Calculated properties

Task: estimate the DFT (PBEsol) result for a single O adatom on Al(110) (remark: the same calculation in r2SCAN+rVV10 missed its lab check on barriers).
Answer: hopping diffusion barrier E_hop along the lowest-barrier direction 0.798 eV

Task: estimate the DFT (PBEsol) result for an adsorbed Cu monomer on Pt(111) stretched biaxially by 3% (remark: not checked against measurements).
Answer: hopping diffusion barrier E_hop along the lowest-barrier direction 0.205 eV

Task: estimate the r2SCAN+rVV10 result for a single Co atom adsorbed on a pseudomorphic Nb bilayer on Ta(110) (remark: not checked against measurements; functionals disagree on its spin; the added element's arrangement is assumed).
Answer: hopping diffusion barrier E_hop along the lowest-barrier direction 0.316 eV

Q: What does RPBE give for a lone Zn ad-atom on Cu(100) (remark: the same calculation in r2SCAN+rVV10 missed its lab check on barriers)?
A: The hopping diffusion barrier E_hop along the lowest-barrier direction is 0.238 eV and the E_a for exchange with a surface atom is 0.765 eV.

Task: estimate the r2SCAN+rVV10 result for a lone N ad-atom on Rh(111) (remark: this method missed its lab check on barriers; the slab's magnetism may be an artefact).
Answer: hopping diffusion barrier E_hop along the lowest-barrier direction 0.755 eV